DFT results

indium gallium oxide (amorphous, 1 In per 2 Ga), O atom (neighbours Ga at 1.88 Å (which has 4 O), Ga at 1.93 Å (4 O), In at 2.15 Å (5 O); 2.35 Å from the defect) at interstitial H (charge -1; as H on metal; nearest metals Ga at 1.6 Å, Ga at 1.8 Å, Ga at 2.9 Å, Ga at 3.1 Å and In at 3.2 Å)
functional: r2SCAN ΔSCF
remark: not checked against measurements; a learned potential made the glass; usually not the lowest form at this charge; includes a lasting rearrangement of the glass; without the cell's charged background, about 0.2 eV higher per unit of positive charge
core-level O 1s binding-energy shift (relative to its element's mean in the defect-free film): -0.30 eV

calcium fluoride (Fm-3m, no. 225), Y_Ca, total magnetic moment 1 μB for q = 0 and 0 μB for q = -1, metastable configuration at q = 0
functional: HSE06
remark: one charge is never the lowest (negative U); such values missed their lab check
relaxation energy (charge 0, from the geometry of charge -1): 1.42 eV
Huang Rhys factor (charge 0, from the geometry of charge -1): 38
effective phonon energy (charge 0, along the 0/-1 configuration coordinate): 30 meV
relaxation energy (charge -1, from the geometry of charge 0): 1.34 eV
Huang Rhys factor (charge -1, from the geometry of charge 0): 34
effective phonon energy (charge -1, along the 0/-1 configuration coordinate): 32 meV

Pt3Ge2 (Cmcm, no. 63)
functional: LAK
remark: not checked against measurements; the lattice has imaginary phonons at 295 K in one or more functionals
ballistic conductance per area (across the (111) plane): 0.677 ×10¹⁵ S/m²
ballistic conductance per area (mean over all planes): 0.578 ×10¹⁵ S/m²

an As vacancy near the interface of HfO2 on Ga-terminated GaAs(001), 1.8 Å into the GaAs from interface 1, the upper cation-terminated (001) face of GaAs against HfO2, at a site bonded to 4 Ga
functional: HISS
remark: one site in one model; one charge is only metastable; the defect moves or rebonds away from this site; not converged with the cell's size; the same calculation in HSE06 missed its lab check
transition level above valence band of GaAs (-3/-4): 2.76 eV